First-principles data

* Np(BH4)4 in #137, 237Np Mössbauer parameters: r2SCAN+rVV10 Np Mössbauer shift δ (w.r.t. NpAl2) -8 mm/s
* K2NpS4 in I4/mmm, 237Np Mössbauer spectrum: r2SCAN+rVV10 Np Mössbauer shift δ (w.r.t. NpAl2) -35 mm/s
* Tl4Y3NpTe8 in #166, 237Np Mössbauer parameters: r2SCAN+rVV10 Np Mössbauer shift δ (w.r.t. NpAl2) 23 mm/s
* Na3Ce2NpS6 in #12, 237Np Mössbauer parameters: r2SCAN meta-GGA Np Mössbauer shift δ (w.r.t. NpAl2) 21 mm/s
* Na2CeNpSe4 in #10, 237Np Mössbauer parameters: r2SCAN+rVV10 Np Mössbauer shift δ (w.r.t. NpAl2) 23 mm/s
* Cs3Pm3NpS8 in #166, 237Np Mössbauer parameters: r2SCAN+rVV10 Np Mössbauer shift δ (w.r.t. NpAl2) -3 mm/s
* CsAgNpS3 in Cmcm, 237Np Mössbauer spectrum: r2SCAN+rVV10 Np Mössbauer shift δ (w.r.t. NpAl2) 1 mm/s
* NpSi in #62, 237Np Mössbauer parameters: r2SCAN meta-GGA Np Mössbauer shift δ (w.r.t. NpAl2) 9 mm/s
* BaNp2S4 in #63, 237Np Mössbauer parameters: r2SCAN+rVV10 Np Mössbauer shift δ (w.r.t. NpAl2) 21 mm/s
* Ba2ScNpSe6 in P21/c, 237Np Mössbauer spectrum: r2SCAN+rVV10 Np Mössbauer shift δ (w.r.t. NpAl2) -14 mm/s
* NpTeO6 in #148, 237Np Mössbauer parameters: r2SCAN meta-GGA Np Mössbauer shift δ (w.r.t. NpAl2) -60 mm/s
* Li3Ce2NpS6 in #12, 237Np Mössbauer parameters: r2SCAN meta-GGA Np Mössbauer shift δ (w.r.t. NpAl2) 20 mm/s
* CsNpSbO6 in #74, 237Np Mössbauer parameters: r2SCAN meta-GGA Np Mössbauer shift δ (w.r.t. NpAl2) -61 mm/s
* Na3NpSn2Se6 in C2/m, 237Np Mössbauer spectrum: r2SCAN+rVV10 Np Mössbauer shift δ (w.r.t. NpAl2) -2 mm/s
* NpAsSe in #11, 237Np Mössbauer parameters: r2SCAN meta-GGA Np Mössbauer shift δ (w.r.t. NpAl2) 23 mm/s
* NaNpH2Cl8 in #2, 237Np Mössbauer parameters: r2SCAN+rVV10 Np Mössbauer shift δ (w.r.t. NpAl2) -27 mm/s